Simulation summary

We ran r2SCAN + T-matrix and Boltzmann transport on Hf on In's site in wurtzite InN (space group P63mc) (charge +1, no free-carrier scattering, 1e20 defects/cm³) (remark: this method missed its lab check on dopants that give free carriers; the defect's scattering is probably a little low) and found that its mean phonon-defect scattering rate (0.5 THz) is 0.0095 ns⁻¹, its mean phonon-defect scattering rate (1 THz) is 0.15 ns⁻¹, its mean phonon-defect scattering rate (1.5 THz) is 0.70 ns⁻¹, its mean phonon-defect scattering rate (2 THz) is 2.1 ns⁻¹, its mean phonon-defect scattering rate (3 THz) is 6.1 ns⁻¹ and its mean phonon-defect scattering rate (4 THz) is 5.6 ns⁻¹.